DFT results

Within PBE+D3(BJ), trigonal InNbS2Se2 (P3m1) is found to have a heat of formation of -0.53 eV per atom.

tetragonal CCOC (Ca2CuO2Cl2) (I4/mmm) (+2.4% biaxial strain in the (001) plane) was studied in PBEsol, where its strain perpendicular to the (001) plane equals -2.624 %.

Within PBEsol, trigonal IrPtCo2Cu2 (P3m1) (+1% uniaxial strain along [0001]) is found to have a net spin moment of 0.63 Bohr magnetons per atom.

SiMo4Ge7 (Pm) was studied in PET-OMAD-S (machine-learned potential), where its K_0 equals 170 GPa.

Within PBEsol, hexagonal LiTlIn2C2 (P-6m2) is found to have an electronic density of states near the Fermi level (within about 0.2 eV) of 0.229 states/eV per atom, an arithmetic mean of the Voigt and Reuss shear moduli of 15.98 GPa, a Young's modulus (Voigt–Reuss–Hill average) of 42.42 GPa, a single-crystal elastic constant C11 of 75.50 GPa, a single-crystal elastic constant C12 of 39.05 GPa and a single-crystal elastic constant C13 of 23.54 GPa.

rhombohedral ordered Hf0.4Zr0.6O2 (R-3m) (at 2.5 GPa) was studied in PBE, where its volume equals 10.9 Å³ per atom.

Within MACE-MPA-0 (machine-learned potential), rhombohedral CuFeSn2O6 (R3) (remark: without LO-TO splitting) is found to have a highest Γ-point phonon frequency of 575 1/cm.

CoAuCu2Sn4 (P3m1) (at 4.5 GPa) was studied in CHGNet 0.3.0 (machine-learned potential), where its volume equals 18.6 Å³ per atom.